Simulation summary

With DFT-HSE06, we obtain for PbU$_{4}$O$_{12}$ (space group C2/m) a calculated lowest direct bandgap of 2.96 eV. With r2SCAN+rVV10, we obtain for Ba$_{2}$GaBiAs (space group P2$_{1}$/m) an unscreened Drude plasma energy of 2.61 eV, a minimum principal-axis bare plasma energy ħω_p,min of 0.78 eV, a lowest-energy plasmon of 10.65 eV, a percentage of solar radiation absorbed by an opaque slab of 64 %, a luminous transmittance T$_{lum}$ for a 10 nm thin film of 47 % and a width of the hyperbolic region of 0.49 eV. Calculations on Ba$_{7}$Sr$_{2}$ (space group P$\bar{3}$1m) with DFT-r2SCAN yield a DOS at the Fermi level of 1.68 per eV per atom. Calculations on SrHfAs2 (space group R3m) with r2SCAN+rVV10 yield a small-sphere absorption in water over the 400–700 nm range of 15 μm²/μm³ and a small-sphere absorption in water over the 700–1350 nm range of 4.1 μm²/μm³. With r2SCAN+rVV10, we obtain for Rb$_{2}$TaNiS$_{4}$ (space group Fddd) a band center ε_3p − E$_{VBM}$ of occupied S states of -3.20 eV. Calculations on Ti$_{3}$MoNi (space group Cmcm) with DFT-r2SCAN yield a small-sphere absorption in water over the 400–700 nm range of 10 μm²/μm³ and a small-sphere absorption in water over the 700–1350 nm range of 3.3 μm²/μm³. With r2SCAN+U, we obtain for BaNp$_{6}$F$_{25}$ (space group R$\bar{3}$m) a neptunium site moment of 2.78 μ_B. Calculations on HfPd5Zn4 (space group P4/mmm) with DFT-r2SCAN yield an unscreened plasma frequency of 5.50 eV, a v$_{F}$,rms of 6.54 ×10⁵ m/s, a λ × ρ$_{0}$ of 11.6 ×10⁻¹⁶ Ω m², a lowest free-carrier plasma energy of 4.81 eV, a maximum plasma energy ħω_p of 5.81 eV and an electrical resistivity times electron mean free path (ρ·λ) for transport along the best axis of 9.74 ×10⁻¹⁶ Ω m².